Simulation summary

Crystal  Space group  expt.  Theory  Remark  Result
Zr$_{6}$AlGa$_{2}$N$_{3}$  C2/m  -  r²SCAN+D3(BJ)-ATM+SOC  doubtful: it includes the strain energy of another functional's geometry  ΔH$_{f}$ -1.23 eV atom⁻¹
tin disulfide  R-3m  SnS2 (P-3m1): formation enthalpy = -167 kJ/mol, or -0.577 eV/atom (298 K)  rVV10  -  ΔH$_{f}$ -0.50 eV atom⁻¹
Ge$_{3}$P$_{4}$  P-43m  -  LDA  -  volume 19.3 Å3/atom
Sc$_{2}$SbAsO$_{6}$  R3m  -  MACE-MPA-0 (machine-learned potential)  -  G$_{VRH}$ 34.03 GPa; polycrystalline Young's modulus (Hill) 89.86 GPa; second-order elastic constant C$_{11}$ 183.6 GPa; second-order elastic constant C$_{12}$ 93.29 GPa; second-order elastic constant C$_{13}$ 42.99 GPa; second-order elastic constant C$_{33}$ 92.80 GPa